First-principles data

- tetragonal CrPd4 [I4/m]: DFT (PBEsol) (remark: not the ground state; without LO-TO splitting) highest zone-center phonon 219 cm-1
- orthorhombic W2PtPd3 [Pmm2], on the lattice of Nb2PtPd3: hybrid DFT (HSE06) density of states within about 0.2 eV of the Fermi level 0.422 states/eV per atom